DFT results

1. NpKRb2O5 in Immm, orthorhombic: r²SCAN closest Np–O contact distance 1.95 angstrom, closest Rb–O contact distance 2.81 angstrom, closest K–O contact distance 3.11 angstrom
2. Pa2FeCdO8 in I-4, tetragonal: r²SCAN closest Fe–O contact distance 1.81 angstrom, closest Pa–O contact distance 2.14 angstrom, closest Cd–O contact distance 2.18 angstrom
3. AuAgK4P2 in C2/m, monoclinic: r2SCAN+rVV10 closest Au–P contact distance 2.41 angstrom, closest Ag–P contact distance 2.44 angstrom, closest K–P contact distance 3.30 angstrom
4. Pb4CmF11 in R3m, rhombohedral: r²SCAN closest Pb–F contact distance 2.37 angstrom, shortest Cm–F bond length 2.38 angstrom, shortest F–F bond length 2.41 angstrom